With rev-vdW-DF2 with HSE06 band edges, we obtain for interstitial Li (Li_i) in MgZnO2 in Pmc21 (ordered alloy, elemental reference states for all atomic chemical potentials) (remark: a lower state may be missing; not checked against measurements) an E_form (EF at midgap) of -1.39 eV and a ground-state defect charge for EF − EV = Eg/2 of 1 e. With r2SCAN+rVV10 with HSE06 band edges, we obtain for a Bi dopant on a Se site (Bi_Se) in wurtzite CdSe in P63mc (each chemical potential set to the energy per atom of the pure element) (remark: not checked against measurements) an E_form (EF at midgap) of 2.91 eV and a ground-state defect charge for EF − EV = Eg/2 of 0.00 e. Calculations on a Co dopant on a Ga site (Co_Ga) in GaAlSb2 in P-4m2 (ordered alloy, elemental reference states for all atomic chemical potentials) with r2SCAN+rVV10 with HSE06 band edges (remark: not checked against measurements) yield an E_form (EF at midgap) of 1.46 eV and a ground-state defect charge for EF − EV = Eg/2 of -1 e. Calculations on a Sn dopant on a Se site (Sn_Se) in MgZn7Se8 in F-43m (ordered alloy, 16e, Zn×4 at 2.47 Å on average, atoms exchanged with elemental reservoirs) with rev-vdW-DF2 with HSE06 band edges (remark: not checked against measurements) yield an E_form (EF at midgap) of 3.76 eV and a ground-state defect charge for EF − EV = Eg/2 of 0.00 e. Calculations on a W dopant on a Pb site (W_Pb) in Pb2ZrTiO6 in R3m (Wyckoff 3a site with 9 O neighbours, mean distance 2.77 Å, chemical potentials set to the elemental phases) with HSE (remark: a hybrid suits this metal reservoir poorly; not checked against measurements) yield an E_form (EF at midgap) of -0.41 eV. Calculations on a Pd dopant on an Al site (Pd_Al) in InAl3P4 in P-43m (ordered alloy, elemental reference states for all atomic chemical potentials) with rev-vdW-DF2 with HSE06 band edges (remark: not checked against measurements) yield an E_form (EF at midgap) of 2.55 eV and a ground-state defect charge for EF − EV = Eg/2 of 0.00 e. Calculations on a C dopant on an Al site (C_Al) in InAlP2 in P-4m2 (each chemical potential set to the energy per atom of the pure element) with rev-vdW-DF2 with HSE06 band edges (remark: not checked against measurements) yield an E_form (EF at midgap) of 5.01 eV and a ground-state defect charge for EF − EV = Eg/2 of 1 e. With HSE, we obtain for a K dopant on a Hf site (K_Hf) in HfZrO4 in P-1 (ordered alloy, elemental reference states for all atomic chemical potentials) (remark: a hybrid suits this metal reservoir poorly; not checked against measurements) an E_form (EF at midgap) of 9.48 eV, a ground-state defect charge for EF − EV = Eg/2 of -3 e, a defect formation energy ΔHD,q (q = +1, EF = EV) of 11.61 eV, a defect formation energy ΔHD,q (q = -1, EF = EV) of 14.26 eV and a defect formation energy ΔHD,q (q = -3, EF = EV) of 17.66 eV. With HSE, we obtain for a Re dopant on an Al site (Re_Al) in InAl3As4 in P-43m (ordered alloy, elemental reference states for all atomic chemical potentials) (remark: a hybrid suits this metal reservoir poorly; not checked against measurements) an E_form (EF at midgap) of 3.89 eV, a ground-state defect charge for EF − EV = Eg/2 of 0.00 e, a defect formation energy ΔHD,q (q = +2, EF = EV) of 2.97 eV, a defect formation energy ΔHD,q (q = +1, EF = EV) of 3.15 eV, a defect formation energy ΔHD,q (q = 0, EF = EV) of 3.89 eV and a defect formation energy ΔHD,q (q = -1, EF = EV) of 5.67 eV. Calculations on a La dopant on a Bi site (La_Bi) in ferroelectric SrBi2Ta2O9 (each chemical potential set to the energy per atom of the pure element) with HSE (remark: a hybrid suits this metal reservoir poorly; not checked against measurements) yield an E_form (EF at midgap) of -6.18 eV, a ground-state defect charge for EF − EV = Eg/2 of 0.00 e, a defect formation energy ΔHD,q (q = +4, EF = EV) of -10.17 eV, a defect formation energy ΔHD,q (q = +2, EF = EV) of -8.18 eV and a defect formation energy ΔHD,q (q = 0, EF = EV) of -6.18 eV. Calculations on a Rh dopant on a Mg site (Rh_Mg) in MgZnSe2 in P-4m2 (ordered alloy, elemental reference states for all atomic chemical potentials) with rev-vdW-DF2 with HSE06 band edges (remark: not checked against measurements) yield an E_form (EF at midgap) of 3.92 eV and a ground-state defect charge for EF − EV = Eg/2 of 0.00 e. With rev-vdW-DF2 with HSE06 band edges, we obtain for a Nb dopant on a Cu site (Nb_Cu) in Cu2O in Pn-3m (each chemical potential set to the energy per atom of the pure element) (remark: not checked against measurements) an E_form (EF at midgap) of 0.11 eV and a ground-state defect charge for EF − EV = Eg/2 of 0.00 e. With r2SCAN with HSE06 band edges, we obtain for a Pd dopant on a La site (Pd_La) in rhombohedral LaAlO3 in R-3c (each chemical potential set to the energy per atom of the pure element) (remark: not checked against measurements) an E_form (EF at midgap) of 9.86 eV and a ground-state defect charge for EF − EV = Eg/2 of -2 e. Calculations on a Sn dopant on an As site (Sn_As) in Ga7AlAs8 in F-43m (ordered alloy, 16e, Ga×4 at 2.46 Å on average, atoms exchanged with elemental reservoirs) with r2SCAN with HSE06 band edges (remark: not checked against measurements) yield an E_form (EF at midgap) of 1.74 eV and a ground-state defect charge for EF − EV = Eg/2 of -1 e. Calculations on a H dopant on a S site (H_S) in Ge4Se3S in P-1 (ordered alloy, elemental reference states for all atomic chemical potentials) with r2SCAN+rVV10 with HSE06 band edges (remark: not checked against measurements) yield an E_form (EF at midgap) of 2.48 eV and a ground-state defect charge for EF − EV = Eg/2 of 1 e. With r2SCAN+rVV10 with HSE06 band edges, we obtain for a Se dopant on a Sb site (Se_Sb) in cubic GaSb (each chemical potential set to the energy per atom of the pure element) (remark: an unsure finite-size correction; not checked against measurements) an E_form (EF at midgap) of -0.11 eV and a ground-state defect charge for EF − EV = Eg/2 of 1 e. With rev-vdW-DF2 with HSE06 band edges, we obtain for interstitial Au in Mg3CdTe4 in P-43m (an ordered alloy, with the pure elements as reservoirs) (remark: a lower state may be missing; not checked against measurements) an E_form (EF at midgap) of 1.11 eV and a ground-state defect charge for EF − EV = Eg/2 of 1 e. Calculations on a vanadium dopant on an Al site in Al2SbAs in P-4m2 (ordered alloy, elemental reference states for all atomic chemical potentials) with rev-vdW-DF2 with HSE06 band edges (remark: not checked against measurements) yield an E_form (EF at midgap) of 1.66 eV and a ground-state defect charge for EF − EV = Eg/2 of 0.00 e. With HSE, we obtain for Li on Al's site in Al4Sb3As in P-43m (an ordered alloy, with the pure elements as reservoirs) (remark: not checked against measurements) an E_form (EF at midgap) of 0.93 eV, a ground-state defect charge for EF − EV = Eg/2 of -2 e, a defect formation energy ΔHD,q (q = -1, EF = EV) of 1.87 eV and a defect formation energy ΔHD,q (q = -2, EF = EV) of 2.36 eV. Calculations on S on O's site in ZrSiO4 in I41/amd (with the pure elements as reservoirs) with rev-vdW-DF2 with HSE06 band edges (remark: not checked against measurements) yield an E_form (EF at midgap) of 5.48 eV and a ground-state defect charge for EF − EV = Eg/2 of 0.00 e. Calculations on interstitial Pt (Pt_i) in zinc-blende ZnS in F-43m (each chemical potential set to the energy per atom of the pure element) with r2SCAN with HSE06 band edges (remark: a lower state may be missing; not checked against measurements) yield an E_form (EF at midgap) of 2.47 eV and a ground-state defect charge for EF − EV = Eg/2 of 0.00 e. Calculations on a Nb dopant on a Ga site (Nb_Ga) in luzonite Ga3AlAs4 (ordered alloy, elemental reference states for all atomic chemical potentials) with HSE (remark: a hybrid suits this metal reservoir poorly; not checked against measurements) yield an E_form (EF at midgap) of 1.74 eV, a ground-state defect charge for EF − EV = Eg/2 of 0.00 e, a defect formation energy ΔHD,q (q = +1, EF = EV) of 1.33 eV and a defect formation energy ΔHD,q (q = 0, EF = EV) of 1.74 eV. With rev-vdW-DF2 with HSE06 band edges, we obtain for a Mn dopant on an Al site (Mn_Al) in Al8SbAs7 in F-43m (ordered alloy, 16e, first shell of 3 As and 1 Sb at 2.49 Å on average, atoms exchanged with elemental reservoirs) (remark: not checked against measurements) an E_form (EF at midgap) of 1.52 eV and a ground-state defect charge for EF − EV = Eg/2 of 0.00 e. With r2SCAN with HSE06 band edges, we obtain for interstitial Pd in rhombohedral YOF in R-3m (with the pure elements as reservoirs) (remark: a lower state may be missing; not checked against measurements) an E_form (EF at midgap) of 4.56 eV and a ground-state defect charge for EF − EV = Eg/2 of 0.00 e. Calculations on a Br dopant on a S site (Br_S) in wurtzite CdS in P63mc (each chemical potential set to the energy per atom of the pure element) with HSE (remark: not checked against measurements) yield an E_form (EF at midgap) of -0.35 eV, a ground-state defect charge for EF − EV = Eg/2 of 1 e and a defect formation energy ΔHD,q (q = +1, EF = EV) of -1.46 eV. Calculations on interstitial Cu (Cu_i) in orthorhombic Sb2Se3 (each chemical potential set to the energy per atom of the pure element) with rev-vdW-DF2 with HSE06 band edges (remark: a lower state may be missing; not checked against measurements) yield an E_form (EF at midgap) of 0.18 eV and a ground-state defect charge for EF − EV = Eg/2 of 1 e. Calculations on Pt on Ta's site in ferroelectric LiTaO3 in R3c (with the pure elements as reservoirs) with HSE (remark: a hybrid suits this metal reservoir poorly; not checked against measurements) yield an E_form (EF at midgap) of 9.40 eV, a ground-state defect charge for EF − EV = Eg/2 of -1 e, a defect formation energy ΔHD,q (q = +3, EF = EV) of 7.53 eV, a defect formation energy ΔHD,q (q = +2, EF = EV) of 8.11 eV, a defect formation energy ΔHD,q (q = +1, EF = EV) of 9.26 eV and a defect formation energy ΔHD,q (q = 0, EF = EV) of 10.60 eV. Calculations on a Pb dopant on an Al site (Pb_Al) in ScAl7N8 in Cm (chemically ordered alloy, 2a site, 4 N neighbors, mean bond length 1.91 Å, elemental reservoirs) with HSE (remark: not checked against measurements) yield an E_form (EF at midgap) of 6.11 eV, a ground-state defect charge for EF − EV = Eg/2 of 1 e, a defect formation energy ΔHD,q (q = +1, EF = EV) of 3.44 eV, a defect formation energy ΔHD,q (q = 0, EF = EV) of 6.59 eV, a defect formation energy ΔHD,q (q = -1, EF = EV) of 9.96 eV and a defect formation energy ΔHD,q (q = -2, EF = EV) of 15.12 eV. With rev-vdW-DF2 with HSE06 band edges, we obtain for a Zn dopant on a Ti site (Zn_Ti) in rhombohedral BaTiO3 (each chemical potential set to the energy per atom of the pure element) (remark: not checked against measurements) an E_form (EF at midgap) of 6.38 eV and a ground-state defect charge for EF − EV = Eg/2 of -2 e. Calculations on interstitial Pd (Pd_i) in FeSi-type RuSi in P213 (each chemical potential set to the energy per atom of the pure element) with r2SCAN with HSE06 band edges (remark: an unsure finite-size correction; a lower state may be missing; not checked against measurements) yield an E_form (EF at midgap) of 5.06 eV and a ground-state defect charge for EF − EV = Eg/2 of 0.00 e. With rev-vdW-DF2 with HSE06 band edges, we obtain for interstitial Pt (Pt_i) in monoclinic As2Se3 in P21/c (each chemical potential set to the energy per atom of the pure element) (remark: a lower state may be missing; not checked against measurements) an E_form (EF at midgap) of 0.43 eV and a ground-state defect charge for EF − EV = Eg/2 of 0.00 e. With rev-vdW-DF2 with HSE06 band edges, we obtain for interstitial Au (Au_i) in normal spinel MgAl2O4 (each chemical potential set to the energy per atom of the pure element) (remark: a lower state may be missing; not checked against measurements) an E_form (EF at midgap) of 7.64 eV and a ground-state defect charge for EF − EV = Eg/2 of 1 e.